| crystal | space group | theory | remark | energy of formation [eV per atom] |
|---|---|---|---|---|
| TiW₃C₂N₂ | P3m1 | DFT-PBEsol | - | -0.47 |
| CoPSe | P2₁3 | DFT-r2SCAN | - | -0.45 |
| LiPtSn | F-43m | r2SCAN+rVV10 | - | -0.59 |
| Au₃Ag₄ | I4/mmm | DFT-PBEsol | - | -0.01 |
| Au₃TaS₃Te | R3m | MACE-MPA-0 (machine-learned potential) | - | -0.32 |
| SrGeF | R-3m | DFT-r2SCAN | - | -2.38 |
| V₂CrRh₉ | P4/mmm | MACE-MPA-0 (machine-learned potential) | - | -0.30 |
| MgSc2Ge2 | P4/mbm | SCAN | doubtful: it includes the strain energy of another functional's geometry | -0.78 |
| EuMg5 | Cmmm | DFT-PBEsol | not the ground state | -0.03 |
| MnPd₇ | I4/mmm | MACE-MPA-0 (machine-learned potential) | - | -0.15 |
| VSnO₂ | R-3m | DFT (LDA) | - | -1.98 |
| Al₃AsS₃ | Cm | MACE-MPA-0 (machine-learned potential) | - | -0.86 |